First-principles data

When the tetragonal Ag-Zn-Sn compound Ag2Zn2Sn (100) surface (space group P4/mbm, tetragonal) (d_slab = 11.7 Å) is calculated with PBEsol, the surface energy is 0.77 J m-2.

We ran vdW-DF2 on Sr_W in δ-tungsten mononitride (space group P-6m2, hexagonal) (1-in-18 replacement) and found that its density of states N(E) averaged over approximately EF ± 0.4 eV is 0.385 states/eV per atom.

When W substituting for Hf (3-fold site) in Hf8CN4 (space group R-3m) (1 in 32) is calculated with BEEF-vdW, the density of states N(E) averaged over approximately EF ± 0.4 eV is 0.445 states/eV per atom.

When the cubic Ca-Sc-Zn-Ga compound CaScZnGa (110) surface (space group F-43m, cubic) (d_slab = 12.2 Å) is calculated with r2SCAN+SOC, the density of states N(E) averaged over approximately EF ± 0.2 eV is 0.484 states/eV per atom.

When Si_C (site 1 of 2) in rhombohedral carbon (space group R-3m, rhombohedral) (1-in-64 replacement) is calculated with r2SCAN+rVV10 (remark: doubtful), the substitution energy E_sub is 4.09 eV.

We ran HSE06 on Pt substituting for Ge in hexagonal Mn3Ge (space group P63/mmc) (1 in 6) (remark: doubtful: it includes the strain energy of another functional's geometry) and found that its substitution energy E_sub is -0.80 eV.

We ran PBEsol on the orthorhombic Ce-Pd-In compound CePdIn4 (110) surface (space group Cmcm, orthorhombic) (d_slab = 4.4 Å) and found that its nearest-neighbor distance averaged over all atoms is 2.720 Å, its distance between the top and bottom atomic planes of the slab is 3.259 Å and its separation of the closest pair of atoms is 2.653 Å.

When Hf_Sc in tetragonal Ba-Sc-Au compound BaScAu (space group P4/nmm, tetragonal) (1-in-8 replacement) is calculated with vdW-DF2 (remark: doubtful: it includes the strain energy of another functional's geometry), the substitution energy E_sub is 0.79 eV.

We ran PBEsol on the monoclinic Ga5NPAs3 (010) surface (space group Cm, monoclinic) (d_slab = 5.7 Å) and found that its theoretical band-gap energy is 0.62 eV.

When a sheet of LaFAt2 (space group R3m) (4 layers) is calculated with LDA (remark: doubtful: the result may have an error that comes from the set-up or the analysis), the electron affinity (EA) is 3.90 eV.

When Cd_Hg in tetragonal ordered Mg0.5Hg0.5SiP2 (space group I-4, tetragonal) (1-in-5 replacement) is calculated with PBEsol, the substitution energy E_sub is -0.40 eV.

We ran r2SCAN on the (100) surface of LaFeSi3 (space group I4mm) (6.2 Å film) (remark: doubtful: the cells may be in different spin or electronic states, so their differences needn't come from the stated change) and found that its surface energy is 1.37 J m-2.